Calculated properties

Calculations on a VH₂(111)/Bi₂TeO₆(111) stack with r2SCAN+rVV10 (remark: this method failed a lab check: work of separation) yield an ideal work of separation of 1.52 J m⁻². With HSE06+SOC, we obtain for the GaSb₀.₁₂₅As₀.₈₇₅/Ga₀.₁₂₅Al₀.₈₇₅As interface, strained to GaAs (001) a ΔEc (second layer relative to the first layer) of 0.182 eV, a ΔEv (first layer relative to the second layer) of 0.726 eV, a calculated bandgap of the first layer of 1.057 eV and a calculated bandgap of the second layer of 1.965 eV. Calculations on cubic GeTe(100) on hexagonal Si₃N₄(101̄0) with r2SCAN+rVV10 with HSE06 band edges yield a ΔEv (film relative to the substrate) of 1.82 eV and a ΔEc (film relative to the substrate) of -3.69 eV. Calculations on Pnma Cr3C2(001) on Fm-3m CeO2(110) with r2SCAN+rVV10 (remark: this method failed a lab check: work of separation) yield an ideal work of separation of 2.76 J m⁻². Calculations on P42/mnm MgF2(100) on Cmc21 Ge2ON2(110) with r2SCAN+rVV10 with HSE06 band edges yield a ΔEv (film relative to the substrate) of -4.03 eV and a ΔEc (film relative to the substrate) of 1.14 eV. With dielectric-dependent PBE0, we obtain for an a-Zr₀.₈P₀.₂O₁.₂₈N₀.₅₅/GaN stack (remark: a learned potential made the glass) a calculated electronic band gap of the insulating layer of 4.434 eV. With r2SCAN+rVV10, we obtain for F-43m InSb(110) on P-3m1 ZrSe2(0001) an ideal work of separation of 0.22 J m⁻², a minimum interfacial distance of 3.27 angstrom and an interface dipole of -0.51 eV. Calculations on a NiGe(011)/GaP(110) stack with r2SCAN+rVV10 yield a minimum interfacial distance of 2.27 angstrom and an interface dipole of -0.09 eV.